DFT results

reaction Ru(Cp)* + H* → Ru* + CpH* on Ru(0001) / optB88-vdW//rev-vdW-DF2 (remark: the same calculation in rev-vdW-DF2 missed its lab check; the saddle is only one stage's, and another may be higher; DFT didn't follow the whole path) / ETS − EIS, with the reactants adsorbed separately as the initial state 1.67 eV
Mo(acac)2(ad) + O(ad) → Mo(CH3C(O)CC(CH3)O)(acac)(ad) + OH(ad) on the (110) face of molybdenum, acac: acetylacetonate / optB88-vdW//rev-vdW-DF2 (remark: the same calculation in rev-vdW-DF2 missed its lab check; the barrier may be too low, as DFT didn't follow the whole path) / ETS − EIS, with the reactants adsorbed separately as the initial state 1.70 eV